First-principles data

formula	method	remark	result
MoOF3* → MoOF2* + F* on Mo(111)	r2SCAN+rVV10//rev-vdW-DF2	the same calculation in rev-vdW-DF2 missed its lab check; no saddle was found on the path; the top lies below the separated reactants or products	maximum energy along the proposed reaction path, relative to the adsorbed reactant -0.01 eV
SiHF3* → SiF3* + H* on Ru(0001)	r2SCAN+rVV10//rev-vdW-DF2	the same calculation in rev-vdW-DF2 missed its lab check; it probably has a faster way to split; no saddle was found on the path	maximum energy along the proposed reaction path, relative to the adsorbed reactant 0.16 eV; barrier along the proposed path, relative to the gas-phase reactant -0.18 eV